{"formula": "TiB2", "sg": "P6/mmm", "case": "Bi atom occupying a Ti lattice site, chemical-potential range limited by precipitation of the pure elements or by vacancies forming spontaneously, without other compounds as competing phases", "xc": "optB86b-vdW on r2SCAN geometries", "remark": "not checked against measurements; may not be converged with the cell's size", "Bi impurity formation energy in the Ti-rich limit, referenced to bulk Bi [eV]": 10.51, "Bi impurity formation energy in the B-rich limit, referenced to bulk Bi [eV]": 7.22}
{"formula": "an extra B atom in amorphous TiN", "case": "relaxed from the largest voids, mean over sites", "xc": "RPBE on r2SCAN geometries", "remark": "not checked against measurements; a learned potential made the glass; an estimate, as the glass settled further at some sites", "dissolution energy relative to bulk B [eV]": 0.65}
{"formula": "interstitially incorporated Rh in amorphous Zr2Al2O7", "case": "charge state 0, ground-state site in each structural model, averaged over models", "xc": "PBEsol on r2SCAN geometries", "remark": "not checked against measurements; a learned potential made the glass", "dissolution energy relative to bulk Rh [eV]": 3.13, "solution energy relative to a free Rh atom [eV]": -3.54}
{"formula": "HfN", "sg": "Fm-3m", "case": "Rh atom occupying a Hf lattice site", "xc": "r2SCAN meta-GGA", "remark": "not checked against measurements", "defect formation energy of dissolved Rh, chemical potentials fixed by bulk Rh and bulk Hf [eV]": 3.44}
{"formula": "V2N", "sg": "P-31m", "case": "Mn atom occupying a vanadium lattice site, chemical-potential range limited by precipitation of the pure elements or by vacancies forming spontaneously, without other compounds as competing phases", "xc": "r2SCAN meta-GGA", "remark": "not checked against measurements", "Mn impurity formation energy in the V-rich limit, referenced to bulk Mn [eV]": 1.22, "Mn impurity formation energy in the N-rich limit, referenced to bulk Mn [eV]": -0.42}
{"formula": "interstitially incorporated Bi in amorphous Ta50C25N25", "case": "largest interstitial voids as initial sites, relaxed, arithmetic mean over sites", "xc": "r2SCAN meta-GGA", "remark": "not checked against measurements; a learned potential made the glass; an estimate, as the glass settled further at some sites", "dissolution energy relative to bulk Bi [eV]": 2.95}
{"formula": "interstitially incorporated Rh in amorphous Si4O5N2", "case": "charge state 0, ground-state site in each structural model, averaged over models", "xc": "HSE06 on r2SCAN geometries", "remark": "not checked against measurements; a learned potential made the glass", "solution energy relative to a free Rh atom [eV]": -2.98}
{"formula": "TiAlN2", "sg": "I41/amd", "case": "bound C–vacancy pair, with the vacancy on the Ti site,, C next to 1 N, one Al atom moved from its own site to a site of Ti, host N displaced off the lattice sites, including the vacancy's formation, C taken from diamond, removed Ti referred to the pure element", "xc": "PBEsol on rescaled r2SCAN geometries", "remark": "not checked against measurements; a site further from the vacancy may bind it more", "solution energy E_sol excluding zero-point energy [eV]": 7.75}
{"formula": "OsAl", "sg": "Pm-3m", "case": "Na atom occupying an Al lattice site, chemical-potential range limited by precipitation of the pure elements or by vacancies forming spontaneously, without other compounds as competing phases", "xc": "optB86b-vdW on r2SCAN geometries", "remark": "not checked against measurements", "Na impurity formation energy in the Os-rich limit, referenced to bulk Na [eV]": 3.82, "Na impurity formation energy in the Al-rich limit, referenced to bulk Na [eV]": 4.56}
{"formula": "TaB2", "sg": "P6/mmm", "case": "Rh atom occupying a B lattice site", "xc": "optB86b-vdW on r2SCAN geometries", "remark": "not checked against measurements", "defect formation energy of dissolved Rh, chemical potentials fixed by bulk Rh and bulk B [eV]": 1.29}
{"formula": "Nb", "sg": "Im-3m", "case": "interstitial Cl, most stable site, Cl next to 6 Nb, Cl taken from HCl with release of H2", "xc": "r2SCAN+rVV10 on rescaled r2SCAN geometries", "remark": "not checked against measurements", "solution energy E_sol excluding zero-point energy [eV]": 1.49, "solution energy E_sol with r²SCAN ZPE [eV]": 1.50}
{"formula": "an extra Y atom in amorphous SiOₓ with x = 1.5", "case": "charge 0, mean over cells' lowest sites", "xc": "r2SCAN+rVV10 on r2SCAN geometries", "remark": "not checked against measurements; the glass is a bond-switching model", "dissolution energy relative to bulk Y [eV]": 0.13, "solution energy relative to a free Y atom [eV]": -4.20}
{"formula": "Pd2Si", "sg": "P-62m", "case": "Cd atom occupying a Pd lattice site, energetically preferred site among the inequivalent ones", "xc": "RPBE on r2SCAN geometries", "remark": "not checked against measurements", "defect formation energy of dissolved Cd, chemical potentials fixed by bulk Cd and bulk Pd [eV]": 1.07}
{"formula": "TiSi2", "sg": "Cmcm", "case": "Ga atom occupying a Ti lattice site, chemical-potential range limited by precipitation of the pure elements or by vacancies forming spontaneously, without other compounds as competing phases", "xc": "optB86b-vdW on r2SCAN geometries", "remark": "not checked against measurements", "Ga impurity formation energy in the Ti-rich limit, referenced to bulk Ga [eV]": 4.51, "Ga impurity formation energy in the Si-rich limit, referenced to bulk Ga [eV]": 2.81}
{"formula": "NbSi2", "sg": "P6222", "case": "B in an interstitial position, lowest-energy site, B coordinated by 4 Si and 4 Nb, referenced to α-rhombohedral B", "xc": "r2SCAN meta-GGA", "remark": "not checked against measurements", "solution energy E_sol excluding zero-point energy [eV]": 0.94}
{"formula": "Mo3Si", "sg": "Pm-3n", "case": "Ge atom occupying a Si lattice site", "xc": "r2SCAN meta-GGA", "remark": "not checked against measurements", "defect formation energy of dissolved Ge, chemical potentials fixed by bulk Ge and bulk Si [eV]": 0.70}
{"formula": "Ta2C", "sg": "P-3m1", "case": "Bi atom occupying a Ta lattice site", "xc": "RPBE on r2SCAN geometries", "remark": "not checked against measurements", "defect formation energy of dissolved Bi, chemical potentials fixed by bulk Bi and bulk Ta [eV]": 5.29}
{"formula": "added La atom in a-SiCN:H (H content 21 at.%)", "case": "q = +1, midgap Fermi level, mean over the most stable site in each supercell", "xc": "DD-PBE0 on r2SCAN geometries", "remark": "not checked against measurements; the glass is a bond-switching model; the guest binds to a flaw of the glass in some cells; the glass settled further in some cells", "solution energy relative to a free La atom [eV]": -7.73}
{"formula": "MoC", "sg": "P-6m2", "case": "Ta atom occupying a Mo lattice site", "xc": "optB86b-vdW on r2SCAN geometries", "remark": "not checked against measurements", "defect formation energy of dissolved Ta, chemical potentials fixed by bulk Ta and bulk Mo [eV]": -0.19}
{"formula": "TiTaN2", "sg": "I41/amd", "case": "Pd atom occupying a Ta lattice site, ordered phase of the alloy", "xc": "optB86b-vdW on r2SCAN geometries", "remark": "not checked against measurements", "defect formation energy of dissolved Pd, chemical potentials fixed by bulk Pd and bulk Ta [eV]": 3.68}
{"formula": "V2AlC", "sg": "P63/mmc", "case": "Fe atom occupying a C lattice site", "xc": "r2SCAN meta-GGA", "remark": "not checked against measurements", "solution energy of Fe relative to bulk Fe and diamond [eV]": 5.20}
{"formula": "IrSi", "sg": "Pnma", "case": "Ru on Ir's site, rich limits set by the pure elements or spontaneous vacancies, ignoring other compounds", "xc": "PBEsol on r2SCAN geometries", "remark": "not checked against measurements", "Ru impurity formation energy in the Ir-rich limit, referenced to bulk Ru [eV]": 0.29, "Ru impurity formation energy in the Si-rich limit, referenced to bulk Ru [eV]": -1.17}
{"formula": "TaSi2", "sg": "P6222", "case": "Sb on Si's site", "xc": "PBEsol on r2SCAN geometries", "remark": "not checked against measurements", "defect formation energy of dissolved Sb, chemical potentials fixed by bulk Sb and bulk Si [eV]": 1.90}
{"formula": "interstitially incorporated Nb in amorphous Ru72B28", "case": "largest interstitial voids as initial sites, relaxed, arithmetic mean over sites", "xc": "r2SCAN meta-GGA", "remark": "not checked against measurements; a learned potential made the glass", "dissolution energy relative to bulk Nb [eV]": -0.39}
{"formula": "interstitial Ag in organosilicate glass (SiCOH) where methyl groups number one-third of the Si atoms", "case": "q = +1, midgap Fermi level, mean over the most stable site in each supercell", "xc": "r2SCAN+rVV10 on r2SCAN geometries", "remark": "not checked against measurements; the glass is a bond-switching model", "dissolution energy relative to bulk Ag [eV]": 1.90, "solution energy relative to a free Ag atom [eV]": -1.27}
{"formula": "interstitially incorporated Co in amorphous AlN", "case": "charge state 0, ground-state site in each structural model, averaged over models", "xc": "HSE06 on r2SCAN geometries", "remark": "not checked against measurements; a learned potential made the glass", "solution energy relative to a free Co atom [eV]": -1.89}
{"formula": "Mo2C", "sg": "Pbcn", "case": "Cr in an interstitial position", "xc": "RPBE on r2SCAN geometries", "remark": "not checked against measurements", "dissolution energy of Cr, referenced to bulk Cr [eV]": 4.23}
{"formula": "SiOₓ (amorphous, x = 1.5, cell formula Si44O66)", "case": "one He atom, most stable location in one simulation box, center-to-nearest-atom distance in undisturbed glass: 3.01 Å, shortest contact: He···O 3.02 Å", "xc": "r2SCAN on r2SCAN+rVV10 geometries", "remark": "not checked against measurements; the glass is a bond-switching model", "solution energy (relative to the free gas, negative if bound) [eV]": -0.01}
{"formula": "IrAl", "sg": "Pm-3m", "case": "interstitial Ar, most stable site, Ar next to 4 Al and 2 Ir, Ar taken from Ar gas", "xc": "r2SCAN meta-GGA", "remark": "not checked against measurements; the real crystal is probably full of vacancies, unlike this ideal one; the small cell strains the interstitial, raising its energy", "solution energy E_sol excluding zero-point energy [eV]": 15.08, "ZPE-corrected solution energy [eV]": 15.14}
{"formula": "Nb4N3", "sg": "I4/mmm", "case": "Zr atom occupying a Nb lattice site, energetically preferred site among the inequivalent ones", "xc": "PBEsol on r2SCAN geometries", "remark": "not checked against measurements", "defect formation energy of dissolved Zr, chemical potentials fixed by bulk Zr and bulk Nb [eV]": -1.05}
{"formula": "MoSi2", "sg": "I4/mmm", "case": "K atom occupying a Mo lattice site", "xc": "RPBE on r2SCAN geometries", "remark": "not checked against measurements; may not be converged with the cell's size", "defect formation energy of dissolved K, chemical potentials fixed by bulk K and bulk Mo [eV]": 8.60}
{"formula": "interstitially incorporated Rh in amorphous GeO2", "case": "q = -1, midgap Fermi level, mean over the most stable site in each supercell", "xc": "r2SCAN+rVV10 on r2SCAN geometries", "remark": "not checked against measurements; a learned potential made the glass", "dissolution energy relative to bulk Rh [eV]": 3.53, "solution energy relative to a free Rh atom [eV]": -2.26}